First-principles data

1. Co-for-Ni substitution at the Σ5 (210)[001] STGB of fluorite NiSi2, substituting for Ni 1.6 Å from the boundary plane, one solute atom per 1.30 nm²: r2SCAN meta-GGA (remark: not checked against measurements) energy of the segregated solute minus that of the solute on a substitutional site in bulk NiSi2 0.39 eV